DFT results

PET-OMat-S+D3(BJ) (machine-learned potential) predicts that C<sub>14</sub>H<sub>4</sub>S<sub>12</sub> in P-1 (-1.2% biaxial strain in the (010) plane) has a strain energy per atom of 0.114 meV/atom and an average of the two in-plane principal stresses (tension taken as positive) of -0.331 GPa.
r2SCAN+D3(BJ) gives NbTiMoS6 in P3m1 (+1% biaxial strain in the (0001) plane) a strain energy per atom of 2.881 meV/atom and an average of the two in-plane principal stresses (tension taken as positive) of 2.469 GPa.
GFN1-xTB (tight binding) predicts that Bi<sub>4</sub>Se<sub>7</sub>S in Cm (-2.4% uniaxial strain along [010]) has a strain energy per atom of 2.629 meV/atom and a uniaxial stress σ (positive in tension) of -1.548 GPa.
PET-OMat-S+D3(BJ) (machine-learned potential) gives Ga7AlSe5S3 in P3m1 (+4.5% shear strain between [1-100] and [11-20]) a strain energy per atom of 5.348 meV/atom and a σ<sub>shear</sub> of 1.607 GPa.
N12 gives Bi<sub>3</sub>As<sub>5</sub>Te<sub>6</sub> in Pm (-2% biaxial strain in the (001) plane) a strain energy per atom of 4.692 meV/atom and an average of the two in-plane principal stresses (tension taken as positive) of -1.232 GPa.
MEAM (force field) predicts that FeCo<sub>7</sub> intermetallic in Fm-3m (+2% biaxial strain in the (001) plane) has a strain energy per atom of 6.402 meV/atom and an average of the two in-plane principal stresses (tension taken as positive) of 4.392 GPa.
vdW-DF gives K<sub>3</sub>AsP<sub>2</sub> in C2/c (+1.6% uniaxial strain along [100]) a strain energy per atom of 0.440 meV/atom and a uniaxial stress σ (positive in tension) of 0.260 GPa.
DFT (PBEsol) gives NaLaZr2O6 in R3 (-0.75% uniaxial strain along [1-100]) a strain energy per atom of 0.496 meV/atom and a uniaxial stress σ (positive in tension) of -1.450 GPa.
DFT (r2SCAN) gives ilmenite-type ZnSiO3 in R-3 (+1.2% uniaxial strain along [0001]) a strain energy per atom of 1.090 meV/atom and a uniaxial stress σ (positive in tension) of 3.443 GPa.
PET-OMat-S (machine-learned potential) predicts that Co<sub>4</sub>NiAl<sub>3</sub> intermetallic in P4mm (+2.25% shear strain between [001] and [100]) has a strain energy per atom of 2.232 meV/atom and a σ<sub>shear</sub> of 2.637 GPa.
N12 gives Sb<sub>4</sub>Te<sub>3</sub> in R-3m (-4.5% uniaxial strain along [11-20], other dimensions held) a strain energy per atom of 15.20 meV/atom and a uniaxial stress σ (positive in tension) of -3.433 GPa.
PET-OMat-S (machine-learned potential) gives Ni<sub>3</sub>Au<sub>3</sub>Sn<sub>2</sub> intermetallic in Pm (+1.6% biaxial strain in the (001) plane, other dimensions held) a strain energy per atom of 6.537 meV/atom and an average of the two in-plane principal stresses (tension taken as positive) of 3.867 GPa.
SevenNet-0 (machine-learned potential) gives Si<sub>3</sub>GeC<sub>6</sub> in Cm (+2.4% uniaxial strain along [100], other dimensions held) a strain energy per atom of 6.081 meV/atom and a uniaxial stress σ (positive in tension) of 8.281 GPa.
PET-OMAD-S+D3(BJ) (machine-learned potential) gives In3Ga3NP4As in P1 (+1.5% biaxial strain in the (010) plane) a strain energy per atom of 3.916 meV/atom and an average of the two in-plane principal stresses (tension taken as positive) of 2.047 GPa.
PET-OMat-S (machine-learned potential) predicts that Ba8Sn3GeP8 in P1 (-0.8% biaxial strain in the (001) plane) has a strain energy per atom of 0.837 meV/atom and an average of the two in-plane principal stresses (tension taken as positive) of -0.537 GPa.
SevenNet-0 (machine-learned potential) predicts that TaMoCN in P3m1 (+0.5% biaxial strain in the (0001) plane) has a strain energy per atom of 0.742 meV/atom and an average of the two in-plane principal stresses (tension taken as positive) of 2.165 GPa.
SevenNet-l3i5 (machine-learned potential) gives Mo<sub>4</sub>WAl intermetallic in C2/m (-2% biaxial strain in the (001) plane) a strain energy per atom of 10.75 meV/atom and an average of the two in-plane principal stresses (tension taken as positive) of -5.408 GPa.
DFT (r2SCAN) predicts that ZrTiO4 in P21 (+3.38% shear strain between [010] and [001]) has a strain energy per atom of 3.182 meV/atom and a σ<sub>shear</sub> of 2.893 GPa.
MACE-MPA-0 (machine-learned potential) gives InMnVF<sub>6</sub> (indium manganese vanadium fluoride) in P312 (-3.6% uniaxial strain along [11-20]) a strain energy per atom of 2.927 meV/atom and a uniaxial stress σ (positive in tension) of -1.357 GPa.
rVV10 predicts that C<sub>4</sub>H<sub>5</sub>BrClN<sub>3</sub> in P-1 (+3% biaxial strain in the (001) plane) has a strain energy per atom of 1.606 meV/atom and an average of the two in-plane principal stresses (tension taken as positive) of 0.623 GPa.
DFT (r2SCAN) predicts that NiPt3Si8 in Pm-3m (-1.2% biaxial strain in the (110) plane) (remark: doubtful) has a strain energy per atom of 2.186 meV/atom.
PET-OMat-S (machine-learned potential) predicts that L10 NiFe (+3.38% shear strain between [100] and [001]) has a strain energy per atom of 4.866 meV/atom and a σ<sub>shear</sub> of 4.122 GPa.
GFN1-xTB (tight binding) gives ZrTi<sub>6</sub>C<sub>2</sub>N<sub>5</sub> in Cm (-3% uniaxial strain along [010], other dimensions held) a strain energy per atom of 11.24 meV/atom and a uniaxial stress σ (positive in tension) of -14.67 GPa.
DFT (r2SCAN) predicts that Ir<sub>2</sub>Sn<sub>2</sub>SeS in Pc (+2.4% biaxial strain in the (010) plane, other dimensions held) has a strain energy per atom of 21.27 meV/atom and an average of the two in-plane principal stresses (tension taken as positive) of 6.814 GPa.
PET-OMAD-S (machine-learned potential) gives Nb6InGa in Pm-3 (+2.4% uniaxial strain along [111]) a strain energy per atom of 2.586 meV/atom and a uniaxial stress σ (positive in tension) of 1.969 GPa.
DFT (r2SCAN) predicts that IrN2 in P21/c (-0.75% biaxial strain in the (100) plane) (remark: doubtful: two programs disagree under PBEsol) has a strain energy per atom of 3.242 meV/atom.
DFT (r2SCAN) predicts that CdHg<sub>3</sub>Zn<sub>4</sub>Se<sub>8</sub> (cadmium mercury zinc selenide) in P3m1 (+1.6% biaxial strain in the (10-10) plane) has a strain energy per atom of 3.639 meV/atom and an average of the two in-plane principal stresses (tension taken as positive) of 1.400 GPa.
SevenNet-l3i5+D3(BJ) (machine-learned potential) gives SnPt<sub>2</sub>O<sub>6</sub> (tin platinum oxide) in C2/m (+1.5% shear strain between [001] and [010]) a strain energy per atom of 0.369 meV/atom and a σ<sub>shear</sub> of 0.626 GPa.
MACE-MPA-0 (machine-learned potential) gives TaC (tantalum carbide) in P-62m (-3% biaxial strain in the (10-10) plane) a strain energy per atom of 23.13 meV/atom and an average of the two in-plane principal stresses (tension taken as positive) of -10.28 GPa.
PET-MAD-S 1.6 (machine-learned potential) predicts that PbSnO<sub>3</sub> (lead tin oxide) in I4/mcm (+0.75% biaxial strain in the (001) plane) has a strain energy per atom of 1.207 meV/atom and an average of the two in-plane principal stresses (tension taken as positive) of 1.889 GPa.
DFT (PBEsol) gives Sc6IrCo5 in Cmmm (+3% uniaxial strain along [001]) (remark: doubtful) a strain energy per atom of 4.433 meV/atom.
DFT (r2SCAN) predicts that W3MoO12 in I4mm (-2% biaxial strain in the (110) plane) has a strain energy per atom of 9.156 meV/atom and an average of the two in-plane principal stresses (tension taken as positive) of -5.170 GPa.